DFT results

TASK gives interstitial C near the interface of nitrided SiO2 on the polar faces of 4H-SiC (0.4 Å into the 4H-SiC from interface 1, the Si face, (0001), of 4H-SiC against nitrided SiO2, bonded to 4 Si at charge +2, bonded to 4 Si at charge -2) (remark: one site in one model; shallow levels aren't counted; the defect moves or rebonds away from this site; a charge may be bound only by the small cell; its depth differs with its charge) a stable charge state at the VBM of 4H-SiC of 2 e and a q(EF = EC), 4H-SiC of -2 e.